DFT-LDA predicts that an ultrathin sheet of ordered BiSbTe₁.₅Se₁.₅ (under an in-plane biaxial strain of +1.6%) has an energy relative to the unstrained cell of 3.944 meV/atom and a mean in-plane stress, positive in tension of 1.281 N/m.

PET-OMat-S (machine-learned potential) gives ordered CuIn₀.₅Al₀.₅O₂ in P6̄m2, No. 187 (under uniaxial strain of +1% in the [0001] direction) an energy relative to the unstrained cell of 1.339 meV/atom and a uniaxial stress, positive in tension of 3.451 GPa.

MACE-MPA-0 (machine-learned potential) predicts that a sheet of MoReS4 (+1% uniaxial strain along a shortest lattice vector) has an energy relative to the unstrained cell of 0.937 meV/atom and a uniaxial stress, positive in tension of 0.988 N/m.

DFT (PBE) gives Zn2GeSiN4 in P21 (+1% biaxial strain in the (001) plane) an energy relative to the unstrained cell of 2.484 meV/atom and a mean in-plane stress, positive in tension of 3.507 GPa.

PET-MAD-S 1.6 (machine-learned potential) predicts that rutile-type ZrO₂ (+3.6% (001) biaxial strain, out-of-plane dimension fixed) has an energy relative to the unstrained cell of 39.82 meV/atom and a mean in-plane stress, positive in tension of 12.62 GPa.

PBE+D3(BJ) gives ZrPtS4 in P2/m (-1.6% biaxial strain in the (100) plane) an energy relative to the unstrained cell of 4.755 meV/atom and a mean in-plane stress, positive in tension of -2.399 GPa.

PET-OMAD-S (machine-learned potential) gives paraelectric LiNbO3 in R-3c (-0.5% biaxial strain in the (11-20) plane) an energy relative to the unstrained cell of 0.498 meV/atom and a mean in-plane stress, positive in tension of -1.522 GPa.

rigid-ion Morse (force field) predicts that BaSrZr2O6 in Fm-3m (+0.8% biaxial strain in the (111) plane) has an energy relative to the unstrained cell of 1.703 meV/atom and a mean in-plane stress, positive in tension of 2.322 GPa.

DFT (PBEsol) predicts that CoCu in Pmm2 (+1.5% biaxial strain in the (001) plane) (remark: doubtful) has an energy relative to the unstrained cell of 4.581 meV/atom.

GFN1-xTB (tight binding) gives zinc-blende InAs in F-43m (-1% biaxial strain in the (001) plane) an energy relative to the unstrained cell of 0.749 meV/atom and a mean in-plane stress, positive in tension of -0.457 GPa.

DFT (PBE) gives the sodium lanthanum titanium oxide NaLaTi₂O₆ in P4/mmm, No. 123 (sheared by +1.8% between the [100] and [001] axes) an energy relative to the unstrained cell of 0.983 meV/atom and a shear stress of 1.462 GPa.

DFT (PBE) predicts that CaKCO₃F in P6̄m2, No. 187 (+1% (0001) biaxial strain) has an energy relative to the unstrained cell of 0.704 meV/atom and a mean in-plane stress, positive in tension of 1.054 GPa.